Simulation summary

Crystal & System & Functional & Si-Si distance (bond to the leaving group) [Å] & Magnitude of the imaginary frequency [cm-1] & Si-F distance (forming bond) [Å] & Angle between the forming bond and the bond to the leaving group [degrees] \\
\hline
first transition state in the aqueous cleavage of the Si-Si bond of SiH2(OH)-SiH2CH3 (a cluster model of carbon-doped silicon) by HF & 3 further explicit waters, etchant at 1 mol/L, associative path; at this point: Si-F forms and 2 H transfers & B3LYP-D4/C-PCM & 2.355 & 555 & 1.991 & 83 \\